Calculated properties

1. hafnium dioxide (Pca2_1), iron incorporated on the hafnium sublattice (FeHf), best-case growth conditions for incorporation, μ_Fe = -2.59 eV and μ_Hf = -9.15 eV with the elemental standard states as zero: r2SCAN with HSE06 band edges (remark: not checked against measurements) defect formation energy at mid-gap 0.28 eV
2. OH/H-terminated Si(100)-(2×1) (one of each per dimer, all OH on the same side of the dimer row), band of the antisymmetric Hf-Cl stretch of Cl bonded to Hf (one mode per cell) at the reacting site after the step O-H* + O-HfCl3* → (O)2HfCl2* + HCl (earlier: HfCl4 binds at O-H and loses Cl as HCl), supercell cross-section 1.2 nm²: r2SCAN+rVV10 (remark: the product may have lower forms) harmonic vibrational wavenumber ν̃ 389 cm⁻¹, harmonic frequency ω of the deuterated analog (D for H) 388 cm⁻¹
3. wurtzite aluminium nitride, phosphorus incorporated on the nitrogen sublattice (PN), net magnetization 1 μB (q = +1), 0 μB (q = 0): DD-r2SCAN generalized coordinate change ΔQ, charge states +1/0 1.55 amu^½ Å, largest shift in atomic position between the relaxed +1 and 0 charge states 0.23 Å
4. product complex (PC) for the ligand exchange SiHCl2CH3(g) + Al(CH3)3(g) → SiHCl(CH3)2(g) + Al(CH3)2Cl(g), spin singlet: PBE0-D3(BJ)//ωB97X-D3(BJ) (remark: not checked against measurements) relative enthalpy at 298 K (vs. separated reactants) -126.9 kJ mol⁻¹
5. beta-Si3N4 (P63/m), Si on N's site next to Si on N's site, in its lowest form at each charge: DD-r2SCAN (remark: the pair may not be bound; not checked against measurements) P_min (q = +2, EF at VBM), lowest principal value of the elastic dipole tensor Pij (P > 0 for expansion) 12.3 eV, middle of the three eigenvalues of the elastic dipole P, charge state q = +2, Fermi level pinned at the VBM, P > 0 for expansion 72.1 eV, largest principal value of the elastic dipole tensor in charge state +2 with the Fermi level at the VBM (positive for lattice expansion) 72.1 eV
6. reaction WH2Cp2(g) + 20 N2O(g) → W(s) + 10 CO2(g) + 6 H2(g) + 20 N2(g): r2SCAN+rVV10//rev-vdW-DF2 (remark: this method missed its lab check, putting depositions too far uphill) ΔE_elec of reaction -48.31 eV, reaction free energy at 200 °C with each gas at 1 bar -60.15 eV, reaction free energy at 300 °C with each gas at 1 bar -62.25 eV, reaction free energy at 400 °C with each gas at 1 bar -64.40 eV
7. amorphous Ga-Zn oxide (Ga:Zn = 2:1), O atom (bonded to 2 Ga and 1 Zn at 1.84 to 1.99 Å) (the higher in coupling of 2 such), defect-free, quenched sample 4: r2SCAN with semicore states (remark: such values missed their lab check; a learned potential made the glass) electric quadrupole coupling constant C_Q of the O-17 nucleus 5.13 MHz
8. F on the N site at the 180° domain boundary on the (21-30) plane in wurtzite GaN, IDB*-type boundary kinked every 2½ cells, advancing by displacement of its kinks, defect in the +2 charge state, 87 Å² of wall per defect: HSE06 on r2SCAN+rVV10 geometries (remark: not checked against measurements; uncorrected for its images' field, which can attract the wall) activation energy of the single wall step that crosses the defect, taken in the easier direction 0.746 eV, domain-wall step barrier through the defect, harder direction 0.752 eV, overall activation energy for the domain wall to cross the defect, easier direction 1.489 eV, overall migration barrier of the domain wall past the defect in the harder direction 1.592 eV
9. gas-phase protolysis Ni(acac)2 + HI → Ni(acac)I + Hacac, Hacac: acetylacetone (enol), acac: acetylacetonate: ωB97M-V//ωB97X-D3(BJ) (ωB97X-V for some structures) Eckart κ(T) for the highest transition state at T = 100 °C 1, Eckart κ(T) for the highest transition state at T = 200 °C 1, Eckart κ(T) for the highest transition state at T = 300 °C 1, Eckart κ(T) for the highest transition state at T = 400 °C 1
10. rutile TiO2 codoped with 1 La_Ti and 1 P_Ti per 16 f.u., lowest-energy configuration found, relaxed to zero stress, space group P1, ideal rutile axes with a ≤ b, single domain at 0 K and constant strain: GGA-PBEsol (remark: the same calculation in r2SCAN+rVV10 missed its lab check; the rutile cell is partly reconstructed; the rutile cell can't hold a distortion that may lower it; the cell is polar, so this may be a frozen ferroelectric's response; undoped rutile TiO2 comes out much too soft) average static dielectric constant 78.6, static k-value in the a direction 64.9, static permittivity εb 71.9, static k value in the c direction 99.0
11. gaseous SiEt2Cl2, name: dichlorodiethylsilane: binary-encounter-Bethe (BEB) theory on G0W0 levels//ωB97X-D3(BJ) (remark: not checked against measurements) total electron-impact ionization cross section at 100 eV 20.9 Å², total electron-impact ionization cross section at 200 eV 16.2 Å², total electron-impact ionization cross section at 500 eV 9.28 Å², total electron-impact ionization cross section at 1000 eV 5.57 Å²
12. Al2O3 on Al0.25Ga0.75N(0001), Al atom (bonded to 1 O at 1.77 Å, 1 F at 1.79 Å and 2 N at 1.86 to 1.89 Å; bonded to the added F; 0.6 Å into the Al0.25Ga0.75N from the interface at the Ga face (0001) of Al0.25Ga0.75N) at an N vacancy with added F (charge 0; 0.6 Å into the Al0.25Ga0.75N from the interface at the Ga face (0001) of Al0.25Ga0.75N) in a stack: HSE06 ΔSCF (remark: atoms' shifts narrowly missed their lab check; one small model of the interface; the glass has partly ordered; the frozen core made Al's shifts 12% off in test molecules) ΔEB(Al 2p) with respect to the mean EB inside the Al0.25Ga0.75N without the defect 1.08 eV
13. β-gallia (C2/m), zinc–iron defect pair (ZnGa–FeGa), charge 0, spin 2, on the Ga site with 4 O at a mean 1.84 Å and the Ga site with 6 O at a mean 2.00 Å, about C1 symmetry, nucleus: O with 2 Ga at 1.85 to 1.86 Å and 1 Fe at 1.92 Å, 1.92 Å from the atom with the most spin: HSE ¹⁷O HFC principal value Aii (lowest in magnitude) -10.5 MHz, ¹⁷O A-tensor eigenvalue of intermediate magnitude -13.6 MHz, ¹⁷O A-tensor eigenvalue of largest magnitude -16.4 MHz, core-polarisation term of the isotropic ¹⁷O HFCC 2.17 MHz
14. α-cristobalite SiO2(101) surface with 4.9 single silanol groups per nm², band of the scissor of NH2 bonded to Hf (one mode per cell) at the reacting site after the step O-HfI3* + NH3 → O-HfI2(NH2)* + HI (earlier: HfI4 binds at O-H and loses I as HI), supercell cross-section 1.6 nm²: r2SCAN+rVV10 (remark: not checked against measurements; the product may have lower forms) out-of-plane IR intensity per cell 6.4 km/mol
15. m-ZrO2(-111) fluorinated to 18.0 F per nm², ligand transfer F* + SOCl2 → Cl* + SOFCl, which hands Cl to a top Zr atom (originally bonded to 5 F and 3 O), 1.33 nm^2 surface supercell: rev-vdW-DF2//r2SCAN+rVV10 (remark: r2SCAN+rVV10 missed its lab check on barriers; a lower path may exist; other bonds change too; the barrier may be largely the molecule's release from another site; the ligand ends on another atom; the products lie above the transition state; the saddle covers only part of the step; the saddle may be that of another motion; the starting site has a lower form; the surface is metastable, as it has a lower form) maximum energy climb along the path through desorption, from any state to a later one 0.95 eV
16. Mg substituting for Ga near the a-Al2O3/a-InGa3Zn2O8 interface, interface 1, depth 0.3 Å into a-InGa3Zn2O8, 4 oxygen neighbors: HSE (remark: one site in one model) net spin magnetic moment in charge state -1 0.00 μB, shortest bond distance from the Mg atom, to a neighbouring O, charge state -1 2.003 Å, IAO-based partial atomic charge on Mg at total charge -1 1.66 e
17. reaction Ru(CH3C(CH2)CHC(CH2)CH2)(dmpd)* → Ru(dmpd)* + CH3C(CH2)CHC(CH2)CH2* on Ru(10-15), dmpd: 2,4-dimethylpentadienyl: harmonic transition-state theory on rev-vdW-DF2 (remark: this method missed its lab check on barriers; only an estimate, as no saddle converged) log10 of the forward rate constant in s⁻¹ at 200 °C 6.1, log10 of the forward rate constant in s⁻¹ at 300 °C 7.4, log10 of the forward rate constant in s⁻¹ at 400 °C 8.3, log10 of the backward rate constant in site⁻¹ s⁻¹ at 300 °C and unit coverages -0.5
18. amorphous In-Zn mixed oxide with a molar In-to-Zn ratio of 1:3, O atom (neighbours Zn at 1.89 Å (which has 3 O), Zn at 2.06 Å (4 O), Zn at 2.06 Å (4 O), In at 2.25 Å (5 O); 1.57 Å from the defect) at an O vacancy (charge +2; the missing O was bonded to 1 In and 3 Zn; nearest metals Zn at 2.1 Å, Zn at 2.1 Å, In at 2.5 Å, Zn at 2.8 Å and In at 3.3 Å): r2SCAN with half a core hole (remark: such values missed their lab check; a learned potential made the glass) O K-edge XANES onset shift (same atom, with defect minus without) 0.27 eV, O K-edge XAS centroid shift vs. the same atom in the defect-free structure 0.11 eV
19. aq. reaction producing Si(OH)4 + GeF4 from HF + Si(OH)3(OGeF3), 1 M undissociated species in pure water, implicit solvent only: DLPNO-CCSD(T)/CBS//B3LYP-D4 plus ωB97M-V/SMD solvation (remark: checked against only a few measurements; the continuum hydrates HF too weakly) Gibbs free energy of reaction at 25 °C -2.5 kJ mol⁻¹
20. a-In–Ga–Zn–O with cation ratio In:Ga:Zn = 1:4:1, Ga atom (bonded to 4 O; 2.80 Å from the defect) at interstitial H (charge -1; as a hydroxyl; nearest metals Ga at 2.5 Å, Ga at 2.6 Å, In at 2.8 Å, Ga at 2.8 Å and Ga at 3.6 Å): HSE06 on r2SCAN geometries (remark: such values missed their lab check; a learned potential made the glass; metals trap two of the electrons, and in HSE06 such forms are almost never as stable as charge +1) NQCC C_Q for Ga-71 14.6 MHz
21. dissociation of adsorbed MoO2F2 into adsorbed MoO2F and F on O-precovered Mo(110) (10.7 O atoms per nm²), cell cross-section 1.12 nm^2: optB88-vdW//rev-vdW-DF2 (remark: the same calculation in rev-vdW-DF2 missed its lab check on clean surfaces' barriers; the layer rearranges into a higher form than its reference, and a lower one may exist; the layer has a lower arrangement that the search missed) activation energy (Ea) relative to the adsorbed reactant state 0.22 eV
22. supported Re5 cluster on the bare (10-10) facet of ZnO in the wurtzite (B4) structure, most favorable adsorption geometry found, cluster unreacted with the surface: rev-vdW-DF2 (remark: the same calculation in r2SCAN+rVV10 missed its lab check; rests on an intact structure that is metastable against reacting with the surface) energy released per atom when isolated adatoms aggregate into the cluster (positive if exothermic) 3.47 eV, adatom detachment energy (one atom, final state an isolated adatom) 4.27 eV, E_form per atom (vs. bulk metal) 2.73 eV, average binding energy per atom of the supported cluster, free-atom reference (positive = bound) 5.35 eV, E_3 + E_2 − EN (adsorbed clusters, N the total number of atoms) 4.71 eV
23. amorphous TeO2 network, reaction Te-O + NH3 → Te-NH2 + H-O of one molecule with one Te-O bond, scission of a representative 1.99 Å bond, with 4 O around the attacked tellurium and 2 Te subtending 123° at the leaving oxygen: r2SCAN on r2SCAN+rVV10 geometries (remark: barely checked against measurements; a learned potential made the glass; other bonds change too; probably about 0.2 eV too low, to judge by coupled cluster on molecules; includes the molecule's move from another atom, where it may react more easily; the attacked bond doesn't fully break) activation barrier ΔE‡ referenced to the molecule's most stable precursor state at the bond 1.58 eV
24. rock salt GaN with Be on 8.33% of the cation sites and Ge on 8.33% of the cation sites, stress-free, one quasi-random Ga40Be4Ge4N48 cell: GGA-PBEsol (remark: not checked against measurements) unit-cell dimension a 4.211 Å
25. hydroxylated bixbyite Y2O3(111) surface with 3.1 bridging OH groups per nm², surface O atom (bonded to 2 Y, and to Si of the adsorbate; 0.1 Å above the adsorbate-free surface's top heavy atom) beside reacted SiMe3Cl (split into C3H9Si (on O) and Cl (on Y)), surface concentration Γ = 0.52 nm⁻²: HSE06 ΔSCF on r2SCAN+rVV10 geometries (remark: its lab check passed, but had no case like this; other products may be lower) O 1s core ionization energy (relative to the vacuum level of the surface with no adsorbate, calibrated using one experimental peak) 534.30 eV, O 1s chemical shift referenced to the substrate's own O 1s line 1.49 eV
26. polar o-HfO2 co-doped on the cation sublattice with Sc (6.25%) and P (6.25%), zero stress, single Hf28Sc2P2O64 SQS, homogeneous polarization switching via Pbcm, O ions crossing the cation planes: LDA (remark: not checked against measurements) ferroelectric switching barrier 162.8 meV per formula unit, E_reversed − E_initial (dopants fixed in place) 0.5 meV per formula unit, Psp (half the switching charge along c) 80.6 μC/cm²
27. bare Ge(100) surface with buckled (asymmetric) dimers ordered p(2×2), reaction H2O → OH* + H* (dissociative adsorption), periodic surface cell, 1.28 nm²: rev-vdW-DF2//r2SCAN+rVV10 (remark: not checked against measurements) energy of adsorption before reaction, with negative values for bound states -0.48 eV, reaction energy with the separated reactants as the zero of energy, to the product -0.73 eV, energy of reaction from isolated reactants to product, at the best site identified -0.90 eV
28. amorphous In-Zn oxide (In:Zn = 1:1), O atom (bonded to 1 In and 3 Zn; 3.41 Å from the defect) at an O vacancy holding one H (charge +1; as H on metal; the missing O was bonded to 1 In and 3 Zn; nearest metals Zn at 2.0 Å, In at 2.2 Å, Zn at 2.3 Å, In at 3.0 Å and Zn at 3.1 Å): HSE06 on r2SCAN geometries (remark: such values missed their lab check; a learned potential made the glass; includes a lasting rearrangement of the glass) electric quadrupole coupling constant C_Q of the O-17 nucleus 2.01 MHz
29. loss of one H atom from adsorbed CH3CH2CHCH2 to the Rh(100) surface, leaving CH3CHCHCH2* and H*: RPBE//rev-vdW-DF2 activation energy (Ea) relative to the adsorbed reactant state 0.21 eV, energy of the activated complex relative to the reactant in the gas phase -0.10 eV
30. reaction Ir(C2H4)2(acac)* → Ir(CH3C(O)CC(CH3)O)(C2H4)2* + H* on Ir(211) precovered with 2.2 B per nm², 1.82 nm² cell, acac: acetylacetonate: r2SCAN+rVV10//rev-vdW-DF2 (remark: the same calculation in rev-vdW-DF2 missed its lab check on clean surfaces' barriers) energy of the activated complex relative to the reactant in the gas phase -3.16 eV, transition-state destabilisation relative to the clean surface, both energies referenced to the gas (positive = less stable) -0.17 eV
31. polar orthorhombic (Pca21) Hf0.75Zr0.25O2 with La on 6.25% of the cation sites and compensating vacancies on 1.56% of the O sites, stress-free, one quasi-random Hf23Zr7La2O63 cell, uniform polarization reversal with the polar and spacer layers swapping roles: GGA-PBEsol (remark: the same calculation in r2SCAN+rVV10 missed its lab check; real films switch at far lower fields) intrinsic coercive field for forward switching, from the steepest slope of the energy path 11.4 MV/cm, backward intrinsic coercive field (maximum-slope estimate from the switching path) 5.8 MV/cm
32. cluster of 6 Ni atoms on a MoTe2 monolayer, most favorable adsorption geometry found, cluster unreacted with the surface: rev-vdW-DF2 (remark: the same calculation in r2SCAN+rVV10 missed its lab check; an atom lies within the surface; rests on an intact structure that is metastable against reacting with the surface; the program warned about an electronic state) average binding energy per atom of the supported cluster, free-atom reference (positive = bound) 3.45 eV